DFT results

Formula  Case  Theory  Remark  Result
a-InGaZnO (In:Ga:Zn = 2:1:2)  Zn atom (bonded to 4 O at 1.94 to 2.01 Å), quenched sample no. 3, free of defects  r2SCAN with semicore states  such values missed their lab check; a learned potential made the glass; the sign means little, as η is near 1  nuclear quadrupole coupling constant C_Q of ⁶⁷Zn 10.3 MHz
indium zinc oxide (amorphous, 1 In per 1 Zn)  Zn atom (with a share of the trapped electrons; neighbours O at 1.98, 2.06 and 2.10 Å; nearest metal Zn at 2.62 Å; 4.12 Å from the defect) at interstitial H (charge -1; as a hydroxyl; nearest metals Zn at 2.0 Å, In at 2.4 Å, In at 2.7 Å, In at 2.7 Å and In at 3.0 Å)  HSE06 on r2SCAN geometries  such values missed their lab check; a learned potential made the glass; metals trap two of the electrons, and in HSE06 such forms are almost never as stable as charge +1  nuclear quadrupole coupling constant C_Q of ⁶⁷Zn -19.6 MHz; asymmetry parameter of the nuclear quadrupole interaction 0.17
amorphous InGaZnO4 (cooled at 270 K/ps)  Zn atom (bonded to 5 O; to 4 O without the defect; 2.57 Å from the defect) at interstitial H (charge +1; as a hydroxyl; nearest metals Ga at 2.3 Å, Zn at 2.5 Å, Zn at 2.6 Å, Ga at 2.6 Å and Zn at 2.8 Å)  LAK on r2SCAN geometries  such values missed their lab check; a learned potential made the glass; includes a lasting rearrangement of the glass  nuclear quadrupole coupling constant C_Q of ⁶⁷Zn -31.0 MHz
a-InGaZnO (In:Ga:Zn = 1:1:4)  Zn atom (with a share of the trapped electrons; neighbours O at 1.99, 1.99 and 2.01 Å; nearest metal Zn at 2.64 Å; 1.71 Å from the defect) at an O vacancy (charge 0; the missing O was bonded to 4 Zn; nearest metals Zn at 1.7 Å, Zn at 1.8 Å, Zn at 2.0 Å, Zn at 2.1 Å and Zn at 2.8 Å)  r²SCAN  such values missed their lab check; a learned potential made the glass  nuclear quadrupole coupling constant C_Q of ⁶⁷Zn -5.5 MHz; asymmetry parameter of the nuclear quadrupole interaction 0.77
a-InGaZnO (In:Ga:Zn = 1:3:2)  Zn atom (bonded to 4 O at 1.89 to 2.08 Å), quenched sample no. 2, free of defects  r2SCAN with semicore states  such values missed their lab check; a learned potential made the glass  nuclear quadrupole coupling constant C_Q of ⁶⁷Zn 16.4 MHz
a-InGaZnO (In:Ga:Zn = 5:1:3)  Zn atom (bonded to 5 O at 1.98 to 2.35 Å), quenched sample no. 1, free of defects  r²SCAN  such values missed their lab check; a learned potential made the glass; the sign means little, as η is near 1  nuclear quadrupole coupling constant C_Q of ⁶⁷Zn 18.1 MHz; asymmetry parameter of the nuclear quadrupole interaction 0.95
indium zinc oxide (amorphous, 1 In per 5 Zn)  Zn atom (bonded to 5 O at 2.00 to 2.29 Å), quenched sample no. 2, free of defects  HSE06 on r2SCAN geometries  such values missed their lab check; a learned potential made the glass  nuclear quadrupole coupling constant C_Q of ⁶⁷Zn 14.6 MHz
amorphous In-Ga-Zn oxide (In:Ga:Zn = 5:1:6)  Zn atom (bonded to 4 O; 3.35 Å from the defect) at an O vacancy (charge 0; the missing O was bonded to 1 In, 1 Ga and 1 Zn; nearest metals Zn at 1.5 Å, Ga at 1.7 Å, In at 2.7 Å, Zn at 3.2 Å and Zn at 3.4 Å)  r²SCAN  such values missed their lab check; a learned potential made the glass; it may ionize in a larger cell  nuclear quadrupole coupling constant C_Q of ⁶⁷Zn 21.9 MHz; asymmetry parameter of the nuclear quadrupole interaction 0.35
amorphous In-Ga-Zn oxide (In:Ga:Zn = 3:1:2)  Zn atom (bonded to 4 O at 1.93 to 2.12 Å), defect-free, quenched sample 2  r2SCAN with semicore states  such values missed their lab check; a learned potential made the glass; the sign means little, as η is near 1  nuclear quadrupole coupling constant C_Q of ⁶⁷Zn -20.4 MHz
amorphous In-Ga-Zn oxide (In:Ga:Zn = 4:1:1)  Zn atom (bonded to 4 O; 2.36 Å from the defect) at an O vacancy (charge 0; the missing O was bonded to 1 In, 1 Ga and 2 Zn; nearest metals Ga at 1.6 Å, In at 1.7 Å, Zn at 2.4 Å, Zn at 2.5 Å and Zn at 3.5 Å)  LAK on r2SCAN geometries  such values missed their lab check; a learned potential made the glass; the sign means little, as η is near 1  nuclear quadrupole coupling constant C_Q of ⁶⁷Zn 26.7 MHz
a-InGaZnO (In:Ga:Zn = 10:1:1)  Zn atom (bonded to 5 O; 2.66 Å from the defect) at an O vacancy holding two H (charge +2; as one H on metal and a hydroxyl; the missing O was bonded to 3 In and 1 Zn; nearest metals In at 1.9 Å, In at 2.3 Å, Zn at 2.6 Å, In at 2.8 Å and In at 3.4 Å)  HSE06 on r2SCAN geometries  such values missed their lab check; a learned potential made the glass  nuclear quadrupole coupling constant C_Q of ⁶⁷Zn -18.6 MHz
a-InGaZnO (In:Ga:Zn = 1:3:6)  Zn atom (bonded to 4 O; to 3 O without the defect; 2.91 Å from the defect) at interstitial H (charge -1; as a hydroxyl; nearest metals Zn at 2.4 Å, Zn at 2.4 Å, In at 2.6 Å, Zn at 2.7 Å and Zn at 2.7 Å)  r²SCAN  such values missed their lab check; a learned potential made the glass; metals trap two of the electrons, and in HSE06 such forms are almost never as stable as charge +1  nuclear quadrupole coupling constant C_Q of ⁶⁷Zn 23.3 MHz; asymmetry parameter of the nuclear quadrupole interaction 0.82